Calculated properties

At the BEEF-vdW level, Zr substituting for Ti in Mg2TiIr5B2 in P4/mbm (1 in 4) (remark: doubtful) shows a density of states within about 0.4 eV of the Fermi level of 0.231 states/eV per atom.
According to r2SCAN+rVV10, a gold-for-silicon substitution (Au$_{Si}$) in beta-ZrSi in Cmcm, No. 63 (1/12 substitution) has a density of states within about 0.4 eV of the Fermi level of 0.381 states/eV per atom.
At the r²SCAN level, a neutral arsenic vacancy defect (v$_{As}$) (8-fold site) in La$_{4}$Ca$_{2}$As$_{3}$N$_{2}$ in I4/mmm, No. 139 (33 atoms per supercell) shows a density of states within about 0.4 eV of the Fermi level of 0.274 states/eV per atom.
According to GFN1-xTB (tight binding), a lithium-for-niobium substitution (Li$_{Nb}$) in Nb$_{3}$S$_{4}$ in P6$_{3}$/m, No. 176 (1/12 substitution) has a density of states within about 0.4 eV of the Fermi level of 0.908 states/eV per atom.
According to HSE, Zn$_{2}$Pt$_{3}$Mg$_{3}$ in P6$_{3}$/mcm, No. 193 has a density of states within about 0.4 eV of the Fermi level of 0.291 states/eV per atom.
According to LDA, a neutral calcium vacancy defect (v$_{Ca}$) in CuPt$_{3}$Ca$_{2}$ in R-3m, No. 166 (24 atoms per supercell) has a density of states within about 0.4 eV of the Fermi level of 0.489 states/eV per atom.
At the HISS level, W$_{7}$V$_{2}$ in P-3m1, No. 164 shows a density of states within about 0.4 eV of the Fermi level of 0.327 states/eV per atom.
At the GGA-PBEsol level, Zn$_{2}$PtBa$_{2}$ in C2/m, No. 12 shows a density of states within about 0.4 eV of the Fermi level of 0.623 states/eV per atom.
According to SG4, Ag5Cu6Al in Cm (remark: doubtful) has a density of states within about 0.4 eV of the Fermi level of 0.281 states/eV per atom.
According to HLE17, a neutral iridium vacancy defect (v$_{Ir}$) in Ir$_{2}$LaGeSi in I4mm, No. 107 (25 atoms per supercell) has a density of states within about 0.4 eV of the Fermi level of 0.854 states/eV per atom.
According to HISS, an antimony-for-silicon substitution (Sb$_{Si}$) (site 1 of 2) in AgLaCaSi$_{3}$ in Fmmm, No. 69 (1/12 substitution) has a density of states within about 0.4 eV of the Fermi level of 0.304 states/eV per atom.
According to GGA-PBEsol, a molybdenum-for-palladium substitution (Mo$_{Pd}$) in L12 Cu$_{3}$Pd in Pm-3m, No. 221 (1/8 substitution) has a density of states within about 0.4 eV of the Fermi level of 0.510 states/eV per atom.
According to LDA, Ga$_{5}$AlHf$_{2}$ in Cmmm, No. 65 has a density of states within about 0.4 eV of the Fermi level of 0.307 states/eV per atom.
At the LDA level, In$_{3}$PtPd$_{2}$Ti$_{3}$ in P-62m, No. 189 shows a density of states within about 0.4 eV of the Fermi level of 0.718 states/eV per atom and a largest spin moment on one atom of 0.000 μB.
At the HSEsol level, ScSbS2 in C2/c shows a density of states within about 0.4 eV of the Fermi level of 0.138 states/eV per atom.
At the OFR2 level, V$_{2}$Zr$_{4}$C$_{3}$N$_{3}$ in P3m1, No. 156 shows a density of states within about 0.4 eV of the Fermi level of 0.423 states/eV per atom, a spin polarisation near the Fermi level of 21.33 % and a largest spin moment on one atom of 1.525 μB.